DFT results

We ran DFT-LDA on Ta2NbN3 (space group P-62c) and found that its N(E) within ~0.4 eV of E_F is 0.124 states/eV per atom. We ran mBEEF on MnFe2Sn3 (space group Cmmm) and found that its N(E) within ~0.4 eV of E_F is 0.553 states/eV per atom, its spin polarization P close to the Fermi level is -9.66 % and its maximum local spin moment is 3.297 Bohr magnetons. When Hf2Ta3VC6 (space group P3m1) is calculated with LDA (VWN), the N(E) within ~0.4 eV of E_F is 0.318 states/eV per atom. We ran HSE on TlSe-type In0.5Ga0.5Se and found that its N(E) within ~0.4 eV of E_F is 0.109 states/eV per atom. We ran r2SCAN+D3(BJ)-ATM on Mg2InBi (space group P4/mmm) and found that its N(E) within ~0.4 eV of E_F is 0.331 states/eV per atom. We ran r2SCAN+SOC on ordered Mg2.5Cd0.5Pt2Au (space group I4/mmm) and found that its N(E) within ~0.4 eV of E_F is 0.245 states/eV per atom and its energy relative to the composition-weighted average of Mg3Pt2Au and Cd3Pt2Au in their P4/mmm forms is 5.966 meV atom⁻¹. When TiNbO4 (space group I-4m2) is calculated with r²SCAN, the N(E) within ~0.4 eV of E_F is 0.438 states/eV per atom, the spin polarization P close to the Fermi level is 65.66 % and the maximum local spin moment is 0.442 Bohr magnetons. When YMn2SnSi (space group Cmcm) is calculated with r²SCAN, the N(E) within ~0.4 eV of E_F is 0.536 states/eV per atom, the spin polarization P close to the Fermi level is -38.64 %, the maximum local spin moment is 3.711 Bohr magnetons and the energy relative to the composition-weighted average of YMn2Si2 and YMn2Sn2 in their I4/mmm forms is 46.04 meV atom⁻¹. We ran r2SCAN+rVV10 on Hf2V3NbN6 (space group P-6m2) (on the lattice of Hf2Ta3NbN6) and found that its N(E) within ~0.4 eV of E_F is 0.441 states/eV per atom. When Hf3TiIr4 (space group Imm2) is calculated with r²SCAN, the N(E) within ~0.4 eV of E_F is 0.579 states/eV per atom, the largest normal-mode wavenumber at the simulation cell's Brillouin-zone center is 242.4 cm^-1 and the energy relative to the composition-weighted average of TiIr and HfIr in their Cmmm forms is 20.92 meV atom⁻¹. When Ba3InN (space group Pm-3m) is calculated with GGA-PBEsol, the N(E) within ~0.4 eV of E_F is 1.204 states/eV per atom and the largest normal-mode wavenumber at the simulation cell's Brillouin-zone center is 290.9 cm^-1. We ran DFT-LDA on La2W4Pb3SiC2 (space group I4mm) and found that its N(E) within ~0.4 eV of E_F is 0.603 states/eV per atom.